amorphous In-Zn oxide (In:Zn = 1:5), Zn atom (bonded to 4 O at 1.90 to 2.16 Å), defect-free, quenched sample 3 | r2SCAN meta-GGA (remark: such values missed their lab check; a learned potential made the glass) | zinc-67 quadrupolar coupling C_Q 25.8 MHz | quadrupolar asymmetry parameter ηQ 0.68
a-GaZnO (Ga:Zn = 1:2), Zn atom (neighbours O at 1.94, 2.03, 2.04 and 2.47 Å; H at 1.60 Å; nearest metal Zn at 2.92 Å; 1.6 Å from the defect) at interstitial H (charge -1; as H on metal; nearest metals Zn at 1.6 Å, Zn at 2.0 Å, Zn at 2.4 Å, Ga at 2.5 Å and Ga at 2.9 Å) | LAK on r²SCAN geometries (remark: such values missed their lab check; a learned potential made the glass; usually not the lowest form at this charge; includes a lasting rearrangement of the glass) | zinc-67 quadrupolar coupling C_Q 25.0 MHz | quadrupolar asymmetry parameter ηQ 0.73
a-GaZnO (Ga:Zn = 5:1), Zn atom (bonded to 4 O at 1.92 to 2.06 Å), defect-free, quenched sample 3 | r2SCAN meta-GGA (remark: such values missed their lab check; a learned potential made the glass) | zinc-67 quadrupolar coupling C_Q -13.1 MHz | quadrupolar asymmetry parameter ηQ 0.66
a-GaZnO (Ga:Zn = 1:5), Zn atom (bonded to 4 O at 1.95 to 2.08 Å) (the lower in coupling of 2 such), defect-free, quenched sample 5 | HSE06 on r²SCAN geometries (remark: such values missed their lab check; a learned potential made the glass) | zinc-67 quadrupolar coupling C_Q 12.1 MHz
a-InZnO (In:Zn = 1:2), Zn atom (bonded to 4 O at 1.88 to 2.28 Å), defect-free, quenched sample 6 | r2SCAN meta-GGA (remark: such values missed their lab check; a learned potential made the glass) | zinc-67 quadrupolar coupling C_Q 33.1 MHz | quadrupolar asymmetry parameter ηQ 0.54
a-InZnO (In:Zn = 1:3), Zn atom (bonded to 3 O; to 4 O without the defect; 2.13 Å from the defect) at an O vacancy with one H 4.1 Å away (charge -1; as H on metal; the missing O was bonded to 1 In and 3 Zn; the metals nearest to the vacant site are In at 1.4 Å, Zn at 1.8 Å, Zn at 2.1 Å, Zn at 2.7 Å and Zn at 3.3 Å) | HSE06 on r²SCAN geometries (remark: such values missed their lab check; a learned potential made the glass; it may ionize in a larger cell; metals trap two of the electrons, and in HSE06 such forms are almost never as stable as charge +1) | zinc-67 quadrupolar coupling C_Q 28.0 MHz
melt-quenched amorphous InGaZnO₄ (quench rate 270 K/ps), Zn atom (bonded to 6 O; 3.66 Å from the defect) at two interstitial H from a split H2 (charge 0; as one H on metal and a hydroxyl; the metals nearest to either H are Zn at 1.7 Å, In at 2.1 Å, Zn at 2.5 Å, Zn at 2.5 Å and In at 2.7 Å) | HSE06 on r²SCAN geometries (remark: such values missed their lab check; a learned potential made the glass) | zinc-67 quadrupolar coupling C_Q 12.0 MHz
amorphous multicomponent oxide with In, Ga and Zn cations in a mole ratio of 1:3:6, Zn atom (bonded to 4 O at 1.93 to 2.01 Å), defect-free, quenched sample 5 | HSE06 on r²SCAN geometries (remark: such values missed their lab check; a learned potential made the glass) | zinc-67 quadrupolar coupling C_Q 13.5 MHz
a-InZnO (In:Zn = 2:1), Zn atom (bonded to 4 O; 2.82 Å from the defect) at interstitial H (charge +1; as a hydroxyl; nearest metals In at 2.6 Å, In at 2.6 Å, In at 2.6 Å, In at 2.7 Å and Zn at 2.8 Å) | r2SCAN meta-GGA (remark: such values missed their lab check; a learned potential made the glass; includes a lasting rearrangement of the glass) | zinc-67 quadrupolar coupling C_Q -11.6 MHz | quadrupolar asymmetry parameter ηQ 0.34
amorphous multicomponent oxide with In, Ga and Zn cations in a mole ratio of 2:1:3, Zn atom (bonded to 4 O; 3.93 Å from the defect) at an O vacancy holding two H (charge 0; as two H on metals; the missing O was bonded to 1 Ga and 3 Zn; nearest metals Zn at 1.9 Å, Zn at 2.0 Å, Zn at 2.5 Å, Ga at 3.2 Å and Zn at 3.3 Å) | HSE06 on r²SCAN geometries (remark: such values missed their lab check; a learned potential made the glass) | zinc-67 quadrupolar coupling C_Q 31.4 MHz
amorphous Ga-Zn oxide (Ga:Zn = 1:1), Zn atom (neighbours O at 1.97, 2.07, 2.08 and 2.22 Å; H at 1.65 Å; nearest metal Zn at 2.97 Å; 1.65 Å from the defect) at interstitial H (charge -1; as H on metal; nearest metals Zn at 1.7 Å, Zn at 1.8 Å, Ga at 3.0 Å, Ga at 3.1 Å and Ga at 3.1 Å) | LAK on r²SCAN geometries (remark: such values missed their lab check; a learned potential made the glass; usually not the lowest form at this charge) | zinc-67 quadrupolar coupling C_Q -24.8 MHz | quadrupolar asymmetry parameter ηQ 0.68
a-InZnO (In:Zn = 1:1), Zn atom (bonded to 4 O at 1.95 to 2.05 Å), defect-free, quenched sample 7 | r2SCAN meta-GGA (remark: such values missed their lab check; a learned potential made the glass; the sign means little, as η is near 1) | zinc-67 quadrupolar coupling C_Q 16.7 MHz | quadrupolar asymmetry parameter ηQ 0.90